r²SCAN predicts that NaTiW3Si8N16 (P-6m2) has a bulk modulus B of 106 GPa.